Mg2CdZn3O6 (C2) / PBE+D4 (remark: doubtful: it includes the strain energy of another functional's geometry) / energy of mixing from MgZnO2 and CdZnO2 in the P-4m2 structure: 3.312 meV/atom